Simulation summary

rocksalt-structured Al0.83Sc0.17N with substitutional Lu at a cation fraction of 8.33%, cell and ions relaxed to zero stress, single Al36Sc8Lu4N48 SQS cell by r²SCAN+rVV10 => average AIM (Bader) charge of Al 2.53 e, average AIM (Bader) charge of Sc 1.89 e, average AIM (Bader) charge of Lu 1.94 e, average AIM (Bader) charge of N -2.37 e
Zn and Ta co-doped wurtzite AlN (4.17% and 2.08% of cation sites, respectively), cell and ions relaxed to zero stress, single Al45Zn2TaN48 SQS cell by r²SCAN+rVV10 => average AIM (Bader) charge of Al 2.50 e, average AIM (Bader) charge of Zn 1.09 e, average AIM (Bader) charge of Ta 2.53 e, average AIM (Bader) charge of N -2.44 e
layered hexagonal (held flat) AlN with Mg on 25% of the cation sites and Ta on 12.5% of the cation sites, clamped to the wurtzite phase's (0001) plane at +1% biaxial strain, one quasi-random Al30Mg12Ta6N48 cell by r²SCAN+rVV10 => average AIM (Bader) charge of Al 2.52 e, average AIM (Bader) charge of Ta 2.52 e, average AIM (Bader) charge of Mg 1.70 e, average AIM (Bader) charge of N -2.31 e
aluminum-doped tetragonal HfO2 (space group P42/nmc) with Al on 6.25% of its cation sites and compensating vacancies on 1.56% of its O sites, ε_xx = ε_yy = -1% referred to the polar phase's (111) plane, this phase's own lowest-energy orientation, one SQS realization, Hf30Al2O63 by r²SCAN+rVV10 (remark: the tetragonal cell is distorted, and is tetragonal only on average) => average AIM (Bader) charge of Al 2.58 e, average AIM (Bader) charge of Hf 2.73 e, average AIM (Bader) charge of O -1.38 e
planar-constrained hexagonal h-AlN with 8.33% of the cations replaced by B, in-plane lattice fixed to that of wurtzite (0001) at -3% biaxial strain, one Al44B4N48 special quasirandom structure by r²SCAN+rVV10 => average AIM (Bader) charge of Al 2.51 e, average AIM (Bader) charge of B 2.31 e, average AIM (Bader) charge of N -2.50 e
wurtzite AlN with Si on 8.33% of the cation sites and C on 8.33% of the anion sites, cell and ions relaxed to zero stress, single Al44Si4C4N44 SQS cell by r²SCAN+rVV10 => average AIM (Bader) charge of Al 2.49 e, average AIM (Bader) charge of Si 3.08 e, average AIM (Bader) charge of N -2.50 e, average AIM (Bader) charge of C -3.04 e
antipolar orthorhombic (Pbca) ZrO2 with Al on 12.5% of the cation sites and Ta on 12.5% of the cation sites, stress-free, one quasi-random Zr24Al4Ta4O64 cell by r²SCAN+rVV10 => average AIM (Bader) charge of Al 2.60 e, average AIM (Bader) charge of Zr 2.69 e, average AIM (Bader) charge of Ta 3.03 e, average AIM (Bader) charge of O -1.36 e
cation-codoped polar orthorhombic HfO2 containing Al (3.12% of cation sites) and Nb (3.12% of cation sites), cell and ions relaxed to zero stress, single Hf30AlNbO64 SQS cell by r²SCAN+rVV10 => average AIM (Bader) charge of Al 2.60 e, average AIM (Bader) charge of Hf 2.73 e, average AIM (Bader) charge of Nb 2.88 e, average AIM (Bader) charge of O -1.37 e
gadolinium-doped zinc blende Al0.67Sc0.33N, 2.08 at.% on the cation sublattice, cell and ions relaxed to zero stress, single Al31Sc16GdN48 SQS cell by r²SCAN+rVV10 => average AIM (Bader) charge of Al 2.48 e, average AIM (Bader) charge of Sc 1.86 e, average AIM (Bader) charge of Gd 1.82 e, average AIM (Bader) charge of N -2.26 e
rs-Al0.75Sc0.25N with 12.5% Si and 4.17% charge-compensating vacancies on the cation sites, cell and ions relaxed to zero stress, single Al28Sc12Si6N48 SQS cell by r²SCAN+rVV10 => average AIM (Bader) charge of Al 2.53 e, average AIM (Bader) charge of Sc 1.90 e, average AIM (Bader) charge of Si 3.10 e, average AIM (Bader) charge of N -2.34 e
AlN (wurtzite), La content 33.3% of cation sites, (0001) film, ε_xx = ε_yy = +1%, single SQS cell (Al32La16N48) by r²SCAN+rVV10 => average AIM (Bader) charge of Al 2.47 e, average AIM (Bader) charge of La 1.80 e, average AIM (Bader) charge of N -2.24 e
AlN:As (wurtzite, 8.33% of anion sites substituted), Al48N44As4 cell at its equilibrium lattice parameters by r²SCAN+rVV10 => average AIM (Bader) charge of Al 2.48 e, average AIM (Bader) charge of N -2.50 e, average AIM (Bader) charge of As -2.31 e
layered hexagonal (held flat) AlN with Lu on 8.33% of the cation sites, stress-free, one quasi-random Al44Lu4N48 cell by r²SCAN+rVV10 => average AIM (Bader) charge of Al 2.52 e, average AIM (Bader) charge of Lu 1.92 e, average AIM (Bader) charge of N -2.47 e
rocksalt-structured Al0.83Sc0.17N with substitutional Y at a cation fraction of 2.08%, cell and ions relaxed to zero stress, single Al39Sc8YN48 SQS cell by r²SCAN+rVV10 => average AIM (Bader) charge of Al 2.53 e, average AIM (Bader) charge of Sc 1.89 e, average AIM (Bader) charge of Y 1.96 e, average AIM (Bader) charge of N -2.41 e
Al-doped monoclinic ZrO2 (P21/c) with Al on 6.25% of cation sites and charge-compensating vacancies on 1.56% of O sites, ε_xx = ε_yy = -1% referred to the polar phase's (001) plane, this phase's own lowest-energy orientation, one SQS realization, Zr30Al2O63 by r²SCAN+rVV10 => average AIM (Bader) charge of Al 2.59 e, average AIM (Bader) charge of Zr 2.68 e, average AIM (Bader) charge of O -1.36 e
layered hexagonal (held flat) AlN with Sc on 41.7% of the cation sites, clamped to the wurtzite phase's (0001) plane at +2% biaxial strain, one quasi-random Al28Sc20N48 cell by r²SCAN+rVV10 => average AIM (Bader) charge of Al 2.51 e, average AIM (Bader) charge of Sc 1.86 e, average AIM (Bader) charge of N -2.24 e
layered hexagonal (held flat) Al0.83Sc0.17N with compensating vacancies on 2.08% of the cation sites and compensating vacancies on 2.08% of the N sites, cell and ions relaxed to zero stress, single Al39Sc8N47 SQS cell by r²SCAN+rVV10 => average AIM (Bader) charge of Al 2.52 e, average AIM (Bader) charge of Sc 1.87 e, average AIM (Bader) charge of N -2.40 e
planar-constrained hexagonal h-Al0.67Sc0.33N with 16.7% of the cations replaced by La, cell and ions relaxed to zero stress, single Al24Sc16La8N48 SQS cell by r²SCAN+rVV10 => average AIM (Bader) charge of Al 2.48 e, average AIM (Bader) charge of Sc 1.89 e, average AIM (Bader) charge of La 1.79 e, average AIM (Bader) charge of N -2.17 e
Mg and Ta co-doped wurtzite AlN (33.3% and 16.7% of cation sites, respectively), cell and ions relaxed to zero stress, single Al24Mg16Ta8N48 SQS cell by r²SCAN+rVV10 => average AIM (Bader) charge of Al 2.49 e, average AIM (Bader) charge of Ta 2.50 e, average AIM (Bader) charge of Mg 1.70 e, average AIM (Bader) charge of N -2.23 e
layered hexagonal (held flat) Al0.75Sc0.25N with Y on 8.33% of the cation sites, clamped to the wurtzite phase's (0001) plane at -1% biaxial strain, one quasi-random Al32Sc12Y4N48 cell by r²SCAN+rVV10 => average AIM (Bader) charge of Al 2.51 e, average AIM (Bader) charge of Y 1.92 e, average AIM (Bader) charge of Sc 1.85 e, average AIM (Bader) charge of N -2.30 e
Al,Ge-codoped polar orthorhombic (Pca2_1) HfO2 with Al on 12.5% and Ge on 6.25% of the cation sites and compensating vacancies on 3.12% of the O sites, cell and ions relaxed to zero stress, single Hf26Al4Ge2O62 SQS cell by r²SCAN+rVV10 (remark: the polar phase is strongly distorted) => average AIM (Bader) charge of Al 2.60 e, average AIM (Bader) charge of Hf 2.72 e, average AIM (Bader) charge of Ge 2.49 e, average AIM (Bader) charge of O -1.39 e
layered hexagonal (held flat) AlN with Sr on 4.17% of the cation sites and Sn on 4.17% of the cation sites, stress-free, one quasi-random Al44Sr2Sn2N48 cell by r²SCAN+rVV10 => average AIM (Bader) charge of Al 2.52 e, average AIM (Bader) charge of Sr 1.36 e, average AIM (Bader) charge of Sn 2.15 e, average AIM (Bader) charge of N -2.46 e
layered hexagonal (held flat) Al0.75Sc0.25N with Si on 6.25% of the cation sites and compensating vacancies on 2.08% of the cation sites, stress-free, one quasi-random Al32Sc12Si3N48 cell by r²SCAN+rVV10 => average AIM (Bader) charge of Al 2.52 e, average AIM (Bader) charge of Sc 1.88 e, average AIM (Bader) charge of Si 3.13 e, average AIM (Bader) charge of N -2.34 e
planar-constrained hexagonal h-AlN with 16.7% of the cations replaced by Lu, in-plane lattice fixed to that of wurtzite (0001) at +1% biaxial strain, one Al40Lu8N48 special quasirandom structure by r²SCAN+rVV10 => average AIM (Bader) charge of Al 2.52 e, average AIM (Bader) charge of Lu 1.90 e, average AIM (Bader) charge of N -2.41 e
wurtzite AlN with Zn on 8.33% of the cation sites and Ti on 8.33% of the cation sites, (0001) film at -2% biaxial strain, one quasi-random Al40Zn4Ti4N48 cell by r²SCAN+rVV10 => average AIM (Bader) charge of Al 2.50 e, average AIM (Bader) charge of Zn 1.10 e, average AIM (Bader) charge of Ti 2.04 e, average AIM (Bader) charge of N -2.35 e
Mg-Sn codoped zincblende AlN with 4.17% and 4.17% of the cations replaced, respectively, cell and ions relaxed to zero stress, single Al44Mg2Sn2N48 SQS cell by r²SCAN+rVV10 => average AIM (Bader) charge of Al 2.49 e, average AIM (Bader) charge of Sn 1.99 e, average AIM (Bader) charge of Mg 1.69 e, average AIM (Bader) charge of N -2.44 e
rock-salt AlN co-doped with 25 at.% Ca and 25 at.% Ti (cation basis), cell and ions relaxed to zero stress, single Al24Ca12Ti12N48 SQS cell by r²SCAN+rVV10 => average AIM (Bader) charge of Al 2.50 e, average AIM (Bader) charge of Ti 2.06 e, average AIM (Bader) charge of Ca 1.40 e, average AIM (Bader) charge of N -2.12 e
rs-Al0.75Sc0.25N with 18.8% Ti and 6.25% charge-compensating vacancies on the cation sites, cell and ions relaxed to zero stress, single Al24Sc12Ti9N48 SQS cell by r²SCAN+rVV10 => average AIM (Bader) charge of Al 2.53 e, average AIM (Bader) charge of Sc 1.89 e, average AIM (Bader) charge of Ti 2.06 e, average AIM (Bader) charge of N -2.12 e
Mg and Si co-doped wurtzite Al0.75Sc0.25N (8.33% and 8.33% of cation sites, respectively), cell and ions relaxed to zero stress, single Al28Sc12Si4Mg4N48 SQS cell by r²SCAN+rVV10 => average AIM (Bader) charge of Al 2.49 e, average AIM (Bader) charge of Si 3.14 e, average AIM (Bader) charge of Sc 1.88 e, average AIM (Bader) charge of Mg 1.70 e, average AIM (Bader) charge of N -2.33 e
Ca and Hf co-doped wurtzite AlN (8.33% and 8.33% of cation sites, respectively), (0001) film, ε_xx = ε_yy = -1%, single SQS cell (Al40Ca4Hf4N48) by r²SCAN+rVV10 => average AIM (Bader) charge of Al 2.49 e, average AIM (Bader) charge of Ca 1.43 e, average AIM (Bader) charge of Hf 2.33 e, average AIM (Bader) charge of N -2.39 e
Si-doped wurtzite Al0.75Sc0.25N with Si on 6.25% of cation sites and charge-compensating vacancies on 2.08% of cation sites, (0001) film, ε_xx = ε_yy = +3%, single SQS cell (Al32Sc12Si3N48) by r²SCAN+rVV10 => average AIM (Bader) charge of Al 2.49 e, average AIM (Bader) charge of Sc 1.90 e, average AIM (Bader) charge of Si 3.11 e, average AIM (Bader) charge of N -2.33 e
Al0.67Sc0.33N (wurtzite), Y content 8.33% of cation sites, (0001) film, ε_xx = ε_yy = 0%, single SQS cell (Al28Sc16Y4N48) by r²SCAN+rVV10 => average AIM (Bader) charge of Al 2.49 e, average AIM (Bader) charge of Sc 1.88 e, average AIM (Bader) charge of Y 1.96 e, average AIM (Bader) charge of N -2.24 e